crystal	system	method	remark	result
one Sr atom on free-standing monolayer 1H-MoS2 with two S vacancies, one in each face and as close as they can be	at the transition state for passing through	r2SCAN+rVV10	-	energy cost of deforming the sheet 5.40 eV
one W atom on free-standing monolayer h-BN with a six-atom hole (one ring) whose 6 rim atoms each carry one H	at the transition state for passing through	r2SCAN+rVV10	the top is a crossing of two electronic states	energy cost of deforming the sheet 0.42 eV
one Mo atom on free-standing monolayer h-BN with a divacancy	at the transition state for passing through	r2SCAN+rVV10	-	energy cost of deforming the sheet 1.38 eV
Ag adatom on a free-standing InSe monolayer containing a single top-layer Se vacancy	at the transition state for passing through	r2SCAN+rVV10	-	energy cost of deforming the sheet 1.48 eV
Co adatom on freestanding pristine h-BN monolayer, biaxially stretched by 2%	at the transition state for passing through	r2SCAN+rVV10	-	energy cost of deforming the sheet 8.66 eV
one Ag atom on a free-standing 1H-MoS$_2$ sheet with an isolated Mo vacancy	at the transition state for passing through	r2SCAN+rVV10	-	energy cost of deforming the sheet 0.37 eV
lone rhodium adatom on suspended monolayer 1H-MoTe$_2$ with one oxygen dopant replacing an Te atom of the upper face	at the transition state for passing through	r2SCAN+rVV10	-	energy cost of deforming the sheet 2.25 eV
lone chromium adatom on suspended monolayer 1H-WSe$_2$ with one oxygen dopant replacing an Se atom of the upper face	at the transition state for passing through	r2SCAN+rVV10	-	energy cost of deforming the sheet 5.66 eV
1H-MoS$_2$ monolayer, free-standing, with two side-by-side S vacancies in the upper S plane and one Sb atom	at the transition state for passing through	r2SCAN+rVV10	-	energy cost of deforming the sheet 6.67 eV
Bi/h-BN (one Bi atom, pristine unsupported monolayer)	at the transition state for passing through	r2SCAN+rVV10	-	energy cost of deforming the sheet 12.81 eV
isolated Pd atom on defective free-standing ML 1H-MoSe$_2$ (one V_Se, upper Se sublayer)	at the transition state for passing through	r2SCAN+rVV10	-	energy cost of deforming the sheet 4.70 eV
unsupported defect-free hexagonal BL SiO$_2$ carrying a single krypton atom	at the transition state for passing through	r2SCAN+rVV10	-	substrate deformation energy 0.35 eV; total magnetization 0.00 Bohr magnetons
one Y atom on free-standing pristine monolayer InSe	at the transition state for passing through	r2SCAN+rVV10	-	energy cost of deforming the sheet 4.00 eV
one Y atom on a substrate-free 1T-PtSe$_2$ single layer with an isolated Se vacancy in the upper atomic plane of Se	at the transition state for passing through	r2SCAN+rVV10	-	energy cost of deforming the sheet 2.38 eV
single platinum adatom on suspended monolayer MoSe$_2$ (1H polytype) without defects	at the transition state for passing through	r2SCAN+rVV10	the top is a crossing of two electronic states	energy cost of deforming the sheet 5.61 eV
Rh adatom on a free-standing 1H-MoS$_2$ monolayer with a single top-side S vacancy, biaxially stretched by 4%	at the transition state for passing through	r2SCAN+rVV10	-	energy cost of deforming the sheet 4.03 eV
one He atom on free-standing pristine monolayer InSe	at the transition state for passing through	r2SCAN+rVV10	-	substrate deformation energy 0.17 eV; total magnetization 0.00 Bohr magnetons
one Na atom on free-standing monolayer 1H-TaS2 with one S vacancy in the upper face	at the transition state for passing through	rev-vdW-DF2	-	energy cost of deforming the sheet 4.06 eV
In adatom on a free-standing 1H-MoS$_2$ monolayer with a single top-side S vacancy, biaxially stretched by 4%	at the transition state for passing through	r2SCAN+rVV10	-	energy cost of deforming the sheet 4.34 eV
single Hf atom on freestanding 1H-phase TaS$_2$ monolayer with two S vacancies on opposite faces at nearest sites	at the transition state for passing through	rev-vdW-DF2	-	energy cost of deforming the sheet 3.18 eV
isolated Ga atom on a suspended pristine 1T-PtSe$_2$ monolayer	at the transition state for passing through	r2SCAN+rVV10	-	energy cost of deforming the sheet 4.07 eV
one Sb atom on free-standing pristine monolayer 1H-WSe2	at the transition state for passing through	r2SCAN+rVV10	-	energy cost of deforming the sheet 8.01 eV
one K atom on free-standing monolayer h-BN with a 21.8° tilt boundary of pentagons and heptagons, with N-N bonds	at the transition state for passing through	r2SCAN+rVV10	-	energy cost of deforming the sheet 9.50 eV
unsupported defect-free hexagonal BL SiO$_2$ carrying a single argon atom	at the transition state for passing through	r2SCAN+rVV10	-	substrate deformation energy 0.17 eV; total magnetization 0.00 Bohr magnetons
one Pt atom on free-standing monolayer 1T-PtSe2 with one Se vacancy in the upper face	at the transition state for passing through	r2SCAN+rVV10	-	energy cost of deforming the sheet 2.64 eV
Mn single atom on pristine GaSe monolayer, free-standing	at the transition state for passing through	r2SCAN+rVV10	-	energy cost of deforming the sheet 1.33 eV
Sb single atom on pristine InSe monolayer, free-standing	at the transition state for passing through	r2SCAN+rVV10	-	energy cost of deforming the sheet 2.87 eV
single Rh atom on freestanding 1T-SnS$_2$ monolayer with two S vacancies at nearest sites on opposite faces	at the transition state for passing through	r2SCAN+rVV10	-	energy cost of deforming the sheet 1.58 eV
one Mo atom on free-standing pristine monolayer 1H-MoS2, at 6% biaxial tension	at the transition state for passing through	r2SCAN+rVV10	-	energy cost of deforming the sheet 3.07 eV
one Ta atom on free-standing monolayer 1H-MoS2 with two neighbouring empty S columns	at the transition state for passing through	r2SCAN+rVV10	-	energy cost of deforming the sheet 3.45 eV
one Pb atom on free-standing monolayer 1H-NbS2 with one S vacancy in the upper face	at the transition state for passing through	rev-vdW-DF2	-	energy cost of deforming the sheet 5.37 eV
one Ca atom on free-standing graphene with a divacancy whose 4 rim atoms are replaced by N	at the transition state for passing through	r2SCAN+rVV10	-	energy cost of deforming the sheet 1.48 eV